| Crystal | Symmetry | System | Theory | d(H–P) at the defect (64-atom host supercell, 1 k-point) [Å] | Total magnetic moment (spin contribution) [μB] |
|---|---|---|---|---|---|
| zinc blende GaP | No. 216 | vacancy–H defect pair (V(Ga)–H(i)), charge -2, C3v symmetry | r²SCAN | 1.416 | 0 |